Computed values

Crystal, Theory, Log10 of the contact resistivity in Ω cm²
"As-on-Si defect in atomic layer 5 (site 3, next to 4 Si atoms) of the Si/amorphous Ti₀.₅₀Si₀.₅₀ junction, wide sample 2", a tunnelling model on HSE06+SOC, -9.46